r²SCAN predicts that Ni3Rh4 (Immm, orthorhombic) has a Ni 3d partial density of states at the Fermi level per eV per Ni atom of 0.88 and a Rh 4d partial density of states at the Fermi level per eV per Rh atom of 1.20. r²SCAN gives pyrochlore Ca2Ir2O7 a Ca 3d partial density of states at the Fermi level per eV per Ca atom of 0.033, an Ir 5d partial density of states at the Fermi level per eV per Ir atom of 1.19 and an O 2p partial density of states at the Fermi level per eV per O atom of 0.33.